DFT results

When cubic perovskite NbBaO3 (#221) is calculated with linear response in PBEsol, the EPC constant λ is 0.18.
We ran PET-OMAD, anharmonic (SCPH), static frequency at 300 K (on a structure that the potential relaxed and DFT didn't) on CsI (Cmcm) (temperature: 300) and found that its static-limit frequency of the softest q = 0 optical phonon at 300 K from SCPH with a machine-learned force field is 17 cm-1.
When SnPtMg (#131) is calculated with r2SCAN meta-GGA, the crystallographic density Dx is 8.96 g/cm3, the cohesive energy (E_coh) is 4.27 eV atom⁻¹ and the DOS(EF) is 0.401 per eV per atom.
We ran r2SCAN with independent particles and HSE06's gap, at 589 nm on SnAlSbO6 (#149) (gap: HSE06, wavelength: 589, thickness: 500) and found that its refractive index n at 589 nm (below the direct band gap) is 1.94 and its birefringence at 589 nm (if below the direct band gap) is 0.052.
We ran PBEsol, from the optical spectrum on HgMg3Sr (#129) (wavelength: 300, thickness: 10) and found that its Drude plasma frequency is 4.75 eV.
When TlNbOBr4 (C2) is calculated with vdW-DF-cx, the ΔHf is -1.26 eV atom⁻¹.
We ran r2SCAN, Reuss's bound at 300 K on tricalcium magnesium disilicate (#14) and found that its Reuss bulk modulus KR at 300 K (r2SCAN) is 105.1 GPa.
When HgCd (P6/mmm) is calculated with r2SCAN+rVV10, from the optical spectrum, the Drude plasma frequency is 7.09 eV.